Calculated properties

When the reaction O-H* + Ru(EtCp)(dmpd) → O-Ru(EtCp)* + Hdmpd (Ru(EtCp)(dmpd) = (2,4-dimethylpentadienyl)(ethylcyclopentadienyl)ruthenium) on methylated a-SiO2 (SiOCH model) with 2.8 Si-CH3 and 1.4 OH per nm² (1.45 nm² slab cell, gas phase at 10 Pa) is calculated with transition-state theory on r²SCAN+rVV10 (remark: this method missed its lab check on sticking probabilities; one patch of a glass that a learned potential made; the product can fall back, so it assumes a further step that takes 1 s; the saddle may be that of another motion; the slab may have a lower form), the log10 of the net rate per site in s⁻¹ at 150 °C, ignoring competing reactions is -8.5, the log10 of the net rate per site in s⁻¹ at 250 °C, ignoring competing reactions is -6.9, the log10 of the net rate per site in s⁻¹ at 350 °C, ignoring competing reactions is -5.4 and the log10 of the net rate per site in s⁻¹ at 450 °C, ignoring competing reactions is -4.7. We ran transition-state theory on r²SCAN+rVV10 on the reaction RuO4 → RuO4* (in which the surface's Si-N bond parts) at a full inhibitor layer of acetic acid (bound by AcOH + NH2* → C2H3O2* + NH3; 4.3 per nm²), less one molecule per cell, on amorphous Si3N4 with 4.3 NH2 and 4.3 NH per nm² (1.16 nm² cell, gas at 10 Pa) (remark: not checked against measurements; an upper limit; from a constrained structure, not a true saddle; its edge-sharing tetrahedra may be unusually reactive; one patch of a glass that a learned potential made; other bonds change too; the final products' energy is unknown; the slab has a lower form; the true top may be higher; with estimated vibrations) and found that its log10 of the net rate per site in s⁻¹ at 150 °C, ignoring competing reactions is -12.6, its log10 of the net rate per site in s⁻¹ at 250 °C, ignoring competing reactions is -10.1 and its log10 of the net rate per site in s⁻¹ at 350 °C, ignoring competing reactions is -8.3. When the reaction Ru(EtCp)(dmpd) → C14H19Ru* + H* (by C-H scission; Ru(EtCp)(dmpd) = (2,4-dimethylpentadienyl)(ethylcyclopentadienyl)ruthenium) at a full inhibitor layer of butylphosphonic acid (bound by BuPO3H2 → PC4H10O3* + ½ H2; 5.7 per nm²), less one molecule per cell, on bare Ru(0001) (1.57 nm² cell, gas at 10 Pa) is calculated with transition-state theory on optB88-vdW//r²SCAN+rVV10 (remark: not checked against measurements; a higher saddle may lie on the way; a product has no bond to the surface, and might desorb; an unconfirmed saddle; the reference layer relaxed to a lower form; with estimated vibrations), the log10 of the net rate per site in s⁻¹ at 150 °C, ignoring competing reactions is -28.0, the log10 of the net rate per site in s⁻¹ at 250 °C, ignoring competing reactions is -22.9 and the log10 of the net rate per site in s⁻¹ at 350 °C, ignoring competing reactions is -19.3. We ran transition-state theory on rev-vdW-DF2//r²SCAN+rVV10 on the reaction O-H* + MoO2Cl2 → O-MoO2Cl* + HCl at a full inhibitor layer of trichloro(propyl)silane (bound by Si(nPr)Cl3 + H* → SiC3H7Cl2* + HCl; 2.7 per nm²), less one molecule per cell, on amorphous Al2O3 with 7.2 OH per nm² (1.11 nm² cell, gas at 10 Pa) (remark: not checked against measurements; a higher saddle may lie on the way; one patch of a glass that a learned potential made; the slab has a lower form; with estimated vibrations) and found that its log10 of the net rate per site in s⁻¹ at 250 °C, ignoring competing reactions is 1.4, its log10 of the net rate per site in s⁻¹ at 400 °C, ignoring competing reactions is 0.8 and its log10 of the net rate per site in s⁻¹ at 550 °C, ignoring competing reactions is 0.4. When the reaction APTES → Si(OEt)2(C3H8N)* + OEt* (with further changes of bonds; APTES = (3-aminopropyl)triethoxysilane) on amorphous HfO2 with 6.7 OH per nm² (1.19 nm² cell, gas at 10 Pa) is calculated with transition-state theory on rev-vdW-DF2//r²SCAN+rVV10 (remark: this method missed its lab check on sticking probabilities; a lower path may exist; one patch of a glass that a learned potential made; other bonds change too; the product can fall back, so it assumes a further step that takes 1 s), the log10 of the net rate per site in s⁻¹ at 150 °C, ignoring competing reactions is 0.3, the log10 of the net rate per site in s⁻¹ at 250 °C, ignoring competing reactions is 1.2, the log10 of the net rate per site in s⁻¹ at 350 °C, ignoring competing reactions is -0.7 and the log10 of the net rate per site in s⁻¹ at 450 °C, ignoring competing reactions is -2.9. When the reaction HfCl4 → HfCl3* + Cl* at a full inhibitor layer of 1,3-dimethylimidazol-2-ylidene (bound by IMe → C5H7N2* + ½ H2; 3.4 per nm²) on clean (110) surface of tungsten (1.48 nm² slab cell, gas phase at 10 Pa) is calculated with transition-state theory on r²SCAN+rVV10 (remark: not checked against measurements; from a constrained structure, not a true saddle; the inhibitors move aside, over an unknown barrier; the product can fall back, so it assumes a further step that takes 1 s; the top may be a constrained point on the way into the layer; with estimated vibrations), the log10 of the net rate per site in s⁻¹ at 150 °C, ignoring competing reactions is -7.8, the log10 of the net rate per site in s⁻¹ at 250 °C, ignoring competing reactions is -9.0 and the log10 of the net rate per site in s⁻¹ at 350 °C, ignoring competing reactions is -9.8. When the reaction Mo(NtBu)2(NMe2)2 → Mo(NtBu)(NMe2)2* + NtBu* (Mo(NtBu)2(NMe2)2 = bis(tert-butylimido)bis(dimethylamido)molybdenum) at a full inhibitor layer of 3-hexyne (bound by hexyne → C6H9* + ½ H2; 3.3 per nm²), less one molecule per cell, on clean (110) surface of molybdenum (1.54 nm² slab cell, gas phase at 10 Pa) is calculated with transition-state theory on r²SCAN+rVV10 (remark: not checked against measurements; a higher saddle may lie on the way; from a constrained structure, not a true saddle; the inhibitors move aside, over an unknown barrier; the product can fall back, so it assumes a further step that takes 1 s; with estimated vibrations), the log10 of the net rate per site in s⁻¹ at 150 °C, ignoring competing reactions is -29.5, the log10 of the net rate per site in s⁻¹ at 250 °C, ignoring competing reactions is -25.1 and the log10 of the net rate per site in s⁻¹ at 350 °C, ignoring competing reactions is -22.9.